Computed values

gas-phase dissociative electron attachment e⁻ + Ga(SiMe3)Cl2 → Ga(SiMe3)Cl + Cl⁻ by r2SCAN-D4//ωB97X-D3(BJ) (remark: not checked against measurements) → 0 K thermochemical threshold energy 0.73 eV
dissociative attachment of a free electron to IrO2Br2 (gas phase, products IrOBr2⁻ and O) by r2SCAN-D4//ωB97X-D3(BJ) (remark: not checked against measurements) → 0 K thermochemical threshold energy 1.05 eV
TaCl + F⁻ channel of DEA to gaseous TaFCl by PBE0-D3(BJ)//ωB97X-D3(BJ) (remark: not checked against measurements; includes a large, rough spin-orbit shift; a ground state's spin is unsure) → 0 K thermochemical threshold energy 3.50 eV
dissociative attachment of a free electron to TaO2Br (gas phase, products TaOBr⁻ and O) by ωB97M-V//ωB97X-D3(BJ) (remark: not checked against measurements) → 0 K thermochemical threshold energy 4.95 eV
reaction Ge(OH)(g) + e⁻ → Ge⁺(g) + OH⁻(g) + e⁻ by r2SCAN-D4//ωB97X-D3(BJ) (remark: not checked against measurements) → 0 K thermochemical threshold energy 10.57 eV
the gas-phase dissociative ionization e⁻ + Nb(NtBu)F → Nb(NtBu)⁺ + F + 2 e⁻ by PBE0-D3(BJ)//ωB97X-D3(BJ) (remark: not checked against measurements) → 0 K thermochemical threshold energy 12.28 eV
gas-phase dissociative ionization e⁻ + InMe2(NCO) → InMe2 + NCO⁺ + 2 e⁻ by B2GP-PLYP-D3(BJ)//ωB97X-D3(BJ) (remark: not checked against measurements) → 0 K thermochemical threshold energy 16.01 eV
gas-phase DI channel e⁻ + CH2I → 2e⁻ + CH2⁺ + I by ωB97M-V//ωB97X-D3(BJ) (remark: not checked against measurements) → 0 K thermochemical threshold energy 13.01 eV
the gas-phase dissociative ionization e⁻ + Ta(NtBu)(NMe2) → Ta(NtBu) + NMe2⁺ + 2 e⁻ by ωB97M-V//ωB97X-D3(BJ) (remark: not checked against measurements; a ground state's spin is unsure; the ion is taken intact, though it has a lower isomer) → 0 K thermochemical threshold energy 12.48 eV
appearance of I⁺ from gaseous RuI(CO)4 under electron impact (co-products: Ru(CO)4 + 2 e⁻) by r2SCAN-D4//ωB97X-D3(BJ) (remark: not checked against measurements; includes a large, rough spin-orbit shift) → 0 K thermochemical threshold energy 12.36 eV
neutral loss of CO on electron ionization of gaseous Fe(CO)(NO)2 (products: Fe(NO)2⁺ + CO + 2 e⁻) by r2SCAN-D4//ωB97X-D3(BJ) (remark: not checked against measurements) → 0 K thermochemical threshold energy 9.23 eV
gas-phase dissociative ionization e⁻ + SiH3(CH2tBu) → SiH2(CH2tBu)⁺ + H + 2 e⁻ by CCSD(T)//ωB97X-D3(BJ) (remark: not checked against measurements) → 0 K thermochemical threshold energy 10.70 eV